First-principles data

We ran HSE06 on the titanium interstitial in diamond cubic silicon (Fd-3m) (net spin 2 μB at charge +2 and 3 μB at charge +1) (remark: this level is far from its measurements; such barriers missed their lab check, and real ones can be far lower) and found that its non-radiative hole-capture barrier by Marcus theory, starting from charge state +1 is 0.02 eV.
We ran HISS on Os on Si's site in 4H-SiC (P63mc) (on the quasi-cubic site of Si, net spin 1 μB at charge +1 and 0 μB at charge 0, in a metastable form at charge 0) (remark: such barriers missed their lab check, and real ones can be far lower) and found that its non-radiative hole-capture barrier by Marcus theory, starting from charge state 0 is 1.06 eV.
When Ag on Hf's site in monoclinic HfO2 (P21/c) (net spin 1 μB at charge 0 and 0 μB at charge -1) is calculated with DD-r2SCAN (remark: one charge is never the lowest (negative U); the host also self-traps holes; such barriers missed their lab check, and real ones can be far lower), the non-radiative hole-capture barrier by Marcus theory, starting from charge state -1 is 0.01 eV.
When interstitial Pt in wurtzite GaN (P63mc) (net spin 0 μB at charge +4 and 1 μB at charge +3) is calculated with r²SCAN (remark: one charge is never the lowest (negative U); one charge would lose its carrier to a band; such barriers missed their lab check, and real ones can be far lower), the Marcus electron-capture barrier, q = +4 is 1.02 eV, the classical hole-capture energy barrier from the crossing of the configuration-coordinate curves, initial charge +3 is 0.39 eV and the non-radiative hole-capture barrier by Marcus theory, starting from charge state +3 is 0.37 eV.
When the carbon interstitial in β-silicon nitride (net spin 1 μB at charge +1 and 2 μB at charge 0, in a metastable form at charge +1) is calculated with HSE06 (remark: the carrier changes its orbital on the way; one vibration describes it poorly; from an extrapolated curve; such barriers missed their lab check, and real ones can be far lower), the Marcus electron-capture barrier, q = +1 is 0.67 eV, the classical hole-capture energy barrier from the crossing of the configuration-coordinate curves, initial charge 0 is 0.15 eV and the non-radiative hole-capture barrier by Marcus theory, starting from charge state 0 is 0.15 eV.
When a carbon dopant on an oxygen site in monoclinic gallium oxide (on the O site with 3 Ga neighbours at a mean 1.91 Å, net spin 1 μB at charge +3 and 0 μB at charge +2, in a metastable form at charge +3) is calculated with DD-r2SCAN (remark: it has rearranged away from the named sites; one charge is never the lowest (negative U); such barriers missed their lab check, and real ones can be far lower), the Marcus electron-capture barrier, q = +3 is 0.44 eV.
When the hydrogen interstitial in α-quartz silica (net spin 0 μB at charge +1 and 1 μB at charge 0) is calculated with DD-r2SCAN (remark: one charge is never the lowest (negative U); one vibration describes it poorly; other motions may carry the capture; from an extrapolated curve; such barriers missed their lab check, and real ones can be far lower), the non-radiative hole-capture barrier by Marcus theory, starting from charge state 0 is 0.21 eV.